Calculated properties

The reaction O-Ta(NMe2)2(OH)2* + H2O → O-Ta(NMe2)(OH)3* + HNMe2 (co-reactant's ligand exchange; following O-H* + Ta(NMe2)5 → O-Ta(NMe2)4* + HNMe2 and then O-Ta(NMe2)4* + H2O → O-Ta(NMe2)3(OH)* + HNMe2 and then O-Ta(NMe2)3(OH)* + H2O → O-Ta(NMe2)2(OH)2* + HNMe2; the grafted Ta is bonded to one O and one OH of the surface) on α-cristobalite SiO₂(101) at a hydroxyl coverage of 4.9 nm⁻² (one OH per silanol Si) (1.63 nm² surface cell) was studied in r2SCAN+rVV10, where its ΔE_ZPE for the forward barrier from the adsorbed state equals -0.08 eV, its zero-point energy correction to the transition-state energy relative to the separated reactants equals 0.04 eV, its zero-point energy correction to the adsorption energy before reaction equals 0.11 eV and its zero-point energy correction to the reaction energy (separated reactants to separated products) equals 0.13 eV.